r2SCAN run on Pb26CrSe27 (space group I4/mmm) finished: E_f = -0.66 eV atom⁻¹
r2SCAN run on Ag2ZnSiO4 (space group Pc) finished: E_f = -1.60 eV atom⁻¹
r2SCAN run on Nb4C3Bi2 (space group P-3m1) finished: E_f = -0.45 eV atom⁻¹
r²SCAN+rVV10 run on Hf4AgHg (space group P4/mmm) finished: E_f = -0.15 eV atom⁻¹
r²SCAN+rVV10 run on K3InAs2 (space group Ibam) finished: E_f = -0.60 eV atom⁻¹
r2SCAN run on ScVC2 (space group P6_3/mmc) finished: E_f = -0.65 eV atom⁻¹
r²SCAN+rVV10 run on LiZnGaAs2 (space group P-4m2) finished: E_f = -0.51 eV atom⁻¹
r2SCAN run on Na14Li (space group I4/m) finished: E_f = 0.01 eV atom⁻¹
r2SCAN run on La2Cu2Ge2NH (space group P-4m2) finished: E_f = -0.69 eV atom⁻¹
r²SCAN+U run on AlV3O9 (space group P-6c2) finished: E_f = -2.50 eV atom⁻¹
r2SCAN run on Hf2Mo2SiO12 (space group Pbcn) finished: E_f = -2.84 eV atom⁻¹
HSE06 run on MgV4O8 (space group Imm2) finished: E_f = -2.66 eV atom⁻¹
r2SCAN run on Hf2Zr5B4N4 (space group R-3m) finished: E_f = -1.45 eV atom⁻¹
r2SCAN run on Pd5ZnI (space group P4/mmm) finished: E_f = -0.16 eV atom⁻¹
r²SCAN+rVV10 run on Zn2InAsTe2 (space group Pmn2_1) finished: E_f = -0.47 eV atom⁻¹
r²SCAN+rVV10 run on CuInMo3I8 (space group P-1) finished: E_f = -0.36 eV atom⁻¹